- CdCu₂SiSe₄ (I4̄2m), temperature: 600, bands: hse06, carriers: electrons, doping: 19: phonons at Γ and the response to a field (r2SCAN+rVV10) DC dielectric constant specified in the AMSET settings 11.0, ħω_po 22 meV
- CdMg₅O₆ (P3̄m1), temperature: 900, bands: hse06, carriers: electrons, doping: 19: phonons at Γ and the response to a field (r2SCAN) DC dielectric constant specified in the AMSET settings 11.5, ħω_po 79 meV
- K2NiF4-type ZrBa₂O₄: phonons at Γ and the response to a field (r2SCAN) DC dielectric constant specified in the AMSET settings 35.6, ħω_po 59 meV
- K2CuTaSe4 (Fddd): phonons at Γ and the response to a field (r2SCAN) DC dielectric constant specified in the AMSET settings 8.2, ħω_po 15 meV
- GaZnAgTe₃ (C222₁), temperature: 600, bands: hse06, carriers: holes, doping: 19: phonons at Γ and the response to a field (r2SCAN+rVV10) DC dielectric constant specified in the AMSET settings 11.6, ħω_po 24 meV
- SrNaAs (P6̄2m): phonons at Γ and the response to a field (r2SCAN+rVV10) DC dielectric constant specified in the AMSET settings 15.4, ħω_po 23 meV
- SnGa₄Sb₂Te (I4̄), temperature: 600, bands: hse06, carriers: electrons, doping: 19: phonons at Γ and the response to a field (r2SCAN+rVV10) DC dielectric constant specified in the AMSET settings 17.6, ħω_po 22 meV
- BiCaKCl₆ (P2₁), temperature: 900, bands: hse06, carriers: electrons, doping: 19: phonons at Γ and the response to a field (r2SCAN) DC dielectric constant specified in the AMSET settings 8.9, ħω_po 29 meV